DFT results

Task: estimate the harmonic transition-state theory on rev-vdW-DF2 result for the dissociation step *CHCHCCHC → *CHCCHC + *CH on the (100) facet of Ir (remark: this method missed its lab check on barriers).
Answer: 200 °C forward rate constant, log10(k/s⁻¹) 0.4, 300 °C forward rate constant, log10(k/s⁻¹) 2.7, 400 °C forward rate constant, log10(k/s⁻¹) 4.2 and log10 of the reverse reaction rate per site in s⁻¹ at unit coverages and 300 °C -1.8

Task: estimate the harmonic transition-state theory on rev-vdW-DF2 result for the reaction Rh(acac)(cod)* + O* → Rh(CH3C(O)CHC(CH2)O)(cod)* + OH* on Rh(111) precovered with 7.6 O per nm² (1.57 nm² cell, acac: acetylacetonate, cod: 1,5-cyclooctadiene) (remark: this method missed its lab check on clean surfaces' barriers; the layer rearranges into a higher form than its reference, and a lower one may exist; the layer has a lower arrangement that the search missed; the search may have missed a lower arrangement of the layer; may be too fast, as any rise to the separated fragments isn't counted).
Answer: log10(kf/s⁻¹) at 200 °C, per site at unit coverages -0.2, log10(kf/s⁻¹) at 300 °C, per site at unit coverages 2.1 and log10(kf/s⁻¹) at 400 °C, per site at unit coverages 3.6